First-principles data

With LAK on r²SCAN geometries, we obtain for a Zn atom (neighbours O at 1.89, 1.99, 2.01 and 2.02 Å; nearest metal Zn at 2.86 Å; 6.54 Å from the defect) at an O vacancy holding one H (charge 0; as H on metal; the missing O was bonded to 2 In and 1 Ga; nearest metals Ga at 2.1 Å, Ga at 2.3 Å, In at 2.5 Å, In at 2.7 Å and In at 3.4 Å) in amorphous InGaZnO4 (remark: not checked against measurements; a learned potential made the glass; it may ionize in a larger cell; the isotropic part lacks core polarization; this form is never the stable one in HSE06) a ⁶⁷Zn isotropic hyperfine parameter A_iso of 30.3 MHz, a smallest-magnitude ⁶⁷Zn A-tensor principal component of 29.4 MHz, a principal ⁶⁷Zn HFCC (middle in magnitude) of 29.6 MHz and a largest-magnitude principal value of the ⁶⁷Zn hyperfine tensor of 31.9 MHz.